First-principles data

Crystal & Space group & System & Functional & Remark & Result \\
\hline
2H-molybdenum ditelluride & P6₃/mmc, #194 & Tiᵢ defect & r²SCAN+rVV10 with HSE06 band edges & a lower state may be missing; less sure for a partly filled d or f shell & charge-state transition level (2+/0) referenced to the VBM 0.33 eV; charge-state transition level (2+/0) under the CBM 0.86 eV \\
diamond cubic Si & Fd-3m & S on Si's site next to Zn on Si's site, net spin 1 μB at charge +1 and 0 μB at charge 0 & DD-r²SCAN & - & charge-state transition level (1+/0) referenced to the VBM 0.03 eV; charge-state transition level (1+/0) under the CBM 1.12 eV \\
zinc-blende indium phosphide & - & (Se_{P} + Hᵢ) complex, lowest-energy configuration for each charge state & DD-r²SCAN & the pair may not be bound & charge-state transition level (2+/0) referenced to the VBM 0.79 eV; ∂(ε(+2/0) − E_VBM)/∂P -41 meV/GPa; linear pressure coefficient of E_CBM − ε(+2/0) 129 meV/GPa \\
hafnon (hafnium silicate) & - & Co_{Hf} defect, total magnetic moment 5 μB for q = 0 and 4 μB for q = -1 & hybrid DFT (HSE06) & - & charge-state transition level (0/1−) referenced to the VBM 0.89 eV; charge-state transition level (0/1−) under the CBM 6.36 eV \\
beta-silicon nitride & P6₃/m, #176 & (Ti_{Si} + V_{N}) complex, N site surrounded by 3 Si atoms averaging 1.73 Å away, m_tot(q = 0) = 1 μB, m_tot(q = -1) = 0 μB & HISS & this method missed its lab check & charge-state transition level (0/1−) referenced to the VBM 3.37 eV; charge-state transition level (0/1−) under the CBM 3.26 eV \\
monoclinic HfO2 & P21/c & Lu on Hf's site next to interstitial Cu, in its lowest form at each charge & hybrid DFT (HSE06) & not checked against measurements & charge-state transition level (1+/0) referenced to the VBM 2.73 eV; ∂(ε(+1/0) − E_VBM)/∂P -3 meV/GPa; linear pressure coefficient of E_CBM − ε(+1/0) 3 meV/GPa \\
rutile tin dioxide & - & Co_{Sn} defect, total magnetic moment 2 μB for q = +1 and 1 μB for q = 0 & DFT (r2SCAN) & the spin is unsure; one charge would lose its carrier to a band; this method missed its lab check & charge-state transition level (1+/0) referenced to the VBM -0.06 eV; charge-state transition level (1+/0) under the CBM 1.84 eV \\
AlIn₃As₄ & P4̄3m, #215 & Rh_{Al} defect, chemically ordered alloy & r²SCAN+rVV10 with HSE06 band edges & spin-orbit coupling matters here, and is left out; less sure for a partly filled d or f shell & charge-state transition level (1+/0) referenced to the VBM 0.54 eV; charge-state transition level (1+/0) under the CBM 0.50 eV; charge-state transition level (0/1−) referenced to the VBM 0.81 eV; charge-state transition level (0/1−) under the CBM 0.23 eV \\
bixbyite indium(III) oxide & - & (Zr_{In} + Oᵢ) complex, lowest-energy configuration for each charge state & DD-r²SCAN & not checked against measurements & charge-state transition level (1+/1−) referenced to the VBM 2.48 eV; ∂(ε(+1/-1) − E_VBM)/∂P 0 meV/GPa; linear pressure coefficient of E_CBM − ε(+1/-1) 36 meV/GPa \\
rhombohedral bismuth(III) selenide & - & Pb_{Bi} defect & hybrid DFT (HSE06) & spin-orbit coupling matters here, and is left out; a charge may not be stable; this method missed its lab check & charge-state transition level (1+/1−) referenced to the VBM 0.03 eV; charge-state transition level (1+/1−) under the CBM 0.80 eV \\
HZO & Pc, #7 & (C_{O} + Hᵢ) complex, O site, 2 Hf + 1 Zr neighbours at a mean 2.11 Å, net moment 1 μB at charge 0 and 0 μB at charge -1, metastable form at charge -1 & DFT (r2SCAN) & one charge is never the lowest (negative U); this method missed its lab check & charge-state transition level (0/1−) referenced to the VBM 2.08 eV; charge-state transition level (0/1−) under the CBM 2.38 eV \\
excess Ge atom in non-crystalline AlN & - & mean over the most stable site of each cell & HSE06 on r²SCAN geometries & not checked against measurements; a learned potential made the glass; a charge between them is left out, as it didn't stay on the guest & charge-state transition level (4+/2+) referenced to the VBM 0.64 eV \\
YAG (YAG) & Ia3̄d, #230 & Agᵢ defect & hybrid DFT (HSE06) & a lower state may be missing; less sure for a partly filled d or f shell; the host's gap may be too narrow; this method missed its lab check & charge-state transition level (3+/2+) referenced to the VBM 0.86 eV; charge-state transition level (3+/2+) under the CBM 5.43 eV; charge-state transition level (2+/1+) referenced to the VBM 1.30 eV; charge-state transition level (2+/1+) under the CBM 4.99 eV \\
Si_Se defect in a free-standing 1T-ZrSe₂ monolayer & - & - & rev-vdW-DF2 & one charge is never the lowest in HSE06 (negative U); such values missed their lab check & charge-state transition level (1−/2−) referenced to the VBM 0.61 eV; charge-state transition level (1−/2−) under the CBM -0.15 eV; ε(-1/-2) vs. vacuum -5.15 eV \\
α-aluminum oxide & - & Te_{O} defect, spin state with total moment 1 μB for defect charge +5 and 0 μB for defect charge +4, metastable form of the defect at charge +4 & DD-r²SCAN & it has rearranged away from the named sites; an unsure charge correction & charge-state transition level (5+/4+) referenced to the VBM 2.93 eV; charge-state transition level (5+/4+) under the CBM 7.22 eV \\
zinc-blende ZnSe & F-43m & Ge on Zn's site, in its lowest form at each charge & DFT (r2SCAN) & not checked against measurements & charge-state transition level (2+/1+) referenced to the VBM 0.65 eV; ∂(ε(+2/+1) − E_VBM)/∂P 0 meV/GPa; linear pressure coefficient of E_CBM − ε(+2/+1) 66 meV/GPa \\
monoclinic gallium(III) oxide & - & (Mg_{Ga} + V_{Ga}) complex, Ga sites: CN = 4 to O, d_avg = 1.84 Å, and CN = 6 to O, d_avg = 2.00 Å, M = 2 μB (q = -2), 1 μB (q = -3), metastable at q = -2 & HISS & the pair isn't bound at some charges; an unsure charge correction; its two charges lie on unlike sites; this method missed its lab check & charge-state transition level (2−/3−) referenced to the VBM 2.38 eV; charge-state transition level (2−/3−) under the CBM 3.01 eV \\
antimonselite (antimony triselenide) & - & Zr_{Sb} defect, substitutional on Wyckoff letter c (multiplicity 4), selenium coordination number 5, mean neighbour distance 2.84 Å & DD-RSH-CAM & less sure for a partly filled d or f shell; this method missed its lab check & charge-state transition level (1+/1−) referenced to the VBM 1.11 eV; charge-state transition level (1+/1−) under the CBM 0.26 eV \\
interstitial Ge atom in a-SiOₓ (x = 1.5) & - & mean over the most stable site of each cell & r²SCAN+rVV10 on r²SCAN geometries & not checked against measurements; the glass is a bond-switching model; charge or spin leaves the guest in some cells; inside a band & charge-state transition level (2+/1+) referenced to the VBM -0.42 eV \\
zircon-type ZrSiO₄ & - & Agᵢ defect & hybrid DFT (HSE06) & a lower state may be missing; the carriers may be the host's own; less sure for a partly filled d or f shell; the host's gap may be too narrow; this method missed its lab check & charge-state transition level (2+/1+) referenced to the VBM 1.27 eV; charge-state transition level (2+/1+) under the CBM 5.19 eV; charge-state transition level (1+/1−) referenced to the VBM 5.32 eV; charge-state transition level (1+/1−) under the CBM 1.14 eV \\
zinc-blende ZnS & - & (Ag_{Zn} + V_{S}) complex, lowest-energy configuration for each charge state & DFT (r2SCAN) & not checked against measurements & charge-state transition level (1+/1−) referenced to the VBM 1.03 eV; ∂(ε(+1/-1) − E_VBM)/∂P -141 meV/GPa; linear pressure coefficient of E_CBM − ε(+1/-1) 199 meV/GPa \\
zinc-blende GaP & F-43m & Cd on Ga's site next to O on P's site, in its lowest form at each charge & hybrid DFT (HSE06) & not checked against measurements & charge-state transition level (0/2−) referenced to the VBM 1.87 eV; ∂(ε(0/-2) − E_VBM)/∂P 11 meV/GPa; linear pressure coefficient of E_CBM − ε(0/-2) -31 meV/GPa \\
tetragonal BTO & - & Cd_{Ti} defect & hybrid DFT (HSE06) & the perfect host is probably unstable at 0 K; the host's gap is unsure & charge-state transition level (0/2−) referenced to the VBM 0.55 eV; charge-state transition level (0/2−) under the CBM 2.79 eV \\
free-standing 2H-MoSe₂ monolayer containing Cr_Mo beside V_Se & - & - & hybrid DFT (HSE06) & a charge is only barely stable; such values missed their lab check & charge-state transition level (1+/0) referenced to the VBM 0.11 eV; charge-state transition level (1+/0) under the CBM 1.86 eV; ε(+1/0) vs. vacuum -5.61 eV \\